Simulation summary

We ran HSE06-D3(BJ)//r2SCAN+rVV10 on the reaction CoH* + Cl* + H2(g) → CoH2* + HCl(g) at a top Co atom (originally bonded to 5 Cl) on (10-14)-oriented CoCl2 surface (1.49 nm² cell) (remark: not checked against measurements; a state may be metastable; another spin state is close in energy; includes a rearrangement of the surface) and found that its reaction energy of ligand uptake is 2.31 eV. We ran ωB97M-V//r2SCAN+rVV10 on the reaction La(hfac)* + F* + Hhfac(g) → La(hfac)2* + HF(g) at a top La atom (originally bonded to 9 F) on (0001)-oriented LaF3 surface (1.33 nm² cell) (remark: not checked against measurements; a state may be metastable) and found that its reaction energy of ligand uptake is -0.45 eV. When the reaction HfBr3* + F* + HBr(g) → HfBr4* + HF(g) at a top Hf atom (originally bonded to already come out onto the surface, 6.3 Å from its site, and has 6 F) on fluorinated monoclinic HfO2(-111), with 18.3 F per nm² (in a rebuilt form of the surface, 1.31 nm² cell) is calculated with rev-vdW-DF2//r2SCAN+rVV10 (remark: not checked against measurements; a state may be metastable; the surface has many rebuilt forms, and lower ones may exist; the surface is metastable, as it has a lower form), the reaction energy of ligand uptake is 0.52 eV. We ran ωB97M-V//r2SCAN+rVV10 on the reaction Al(HCOO)2* + F* + HCOOH(g) → Al(HCOO)3* + HF(g) at a top Al atom (originally bonded to 3 F and 3 O) on F-terminated α-Al2O3(0001) (10.2 F/nm²) (in a rebuilt form of the surface, 1.37 nm² cell) (remark: not checked against measurements; the starting site has a lower form; the surface has many rebuilt forms, and lower ones may exist) and found that its reaction energy of ligand uptake is 0.30 eV.